DFT results

Within DFT (r2SCAN), neutral V_Cu in orthorhombic CuLuO3 (space group Pnma, No. 62) (Cu-rich regime) is found to have a unrelaxed formation energy of 5.00 eV and a change of net moment of 2.9 μB.

Within r2SCAN+U+rVV10, the β-K2SO4-type rubidium tetrachlorocobaltate (001) surface (Rb-terminated, with 2 Cl, pattern: 1 of 2 that end so beneath, from the bulk band edges) is found to have an ionization energy of 6.15 eV.

Within r2SCAN+rVV10 with HSE06 band edges, V_Te in cubic NaPrTe2 (space group Fd-3m, No. 227) (remark: further charges may be stable; 4f levels left out) is found to have a transition level above valence band (+2/+1) of 1.12 eV and a transition level below conduction band (+2/+1) of 0.51 eV.

Within DFT (r2SCAN), a (010) slab of orthorhombic praseodymium metaphosphate (PrP3O9) (space group C222_1, No. 20) (terminated by 2 O, with 2 P beneath) is found to have an outer atoms move out from slab middle (O) of 0.04 Å.